Calculated properties

| crystal | space group | functional | remark | formation enthalpy [eV atom⁻¹] | lab value |
|---|---|---|---|---|---|
| Sr2Cu2ZnO2Se2 | I4/mmm | r2SCAN+rVV10 | - | -1.65 | - |
| NiPd3Si8 | Pm-3m | MS0 | - | -0.09 | - |
| NbAu6Ga | P4/mmm | BEEF-vdW | - | 0.08 | - |
| Mg6HgO7 | I4/mmm | LDA | doubtful: it includes the strain energy of another functional's geometry | -2.70 | - |
| CsCdP | P4/nmm | PBEsol | - | -0.37 | - |
| CaInO6I | P312 | r2SCAN+D3(BJ)-ATM | - | -1.59 | - |
| Pd5Sn7 | I4mm | optB88-vdW | doubtful: it includes the strain energy of another functional's geometry | -0.37 | - |
| ordered HfSi0.5Ge1.5N4 | C2/m | SevenNet-l3i5 (machine-learned potential) | - | -0.57 | - |
| Ag2CdSnSe4 | I-42m | r2SCAN | - | -0.41 | Ag2CdSnSe4 (orthorhombic, Cmc21): formation enthalpy -300.8 kJ/mol (298 K, EMF) |
| KNaS | P6_3/mmc | PBEsol | - | -1.05 | - |
| SnIn4S7 | P-3m1 | r2SCAN+rVV10 | - | -0.75 | - |
| Fr6H2BrCl3 | Cm | PET-MAD-S 1.6+D3(BJ) (machine-learned potential) | - | -1.46 | - |
| Ge3C | P3m1 | PET-MAD-S 1.6 (machine-learned potential) | - | 0.56 | - |
| ordered Ga0.2In0.8N | I-4m2 | vdW-DF | - | -0.13 | - |
| BaLaScHfO6 | R3 | r2SCAN+D3(BJ) | - | -3.64 | - |
| TiNi2Al9 | P-1 | HSE06 | - | -0.24 | - |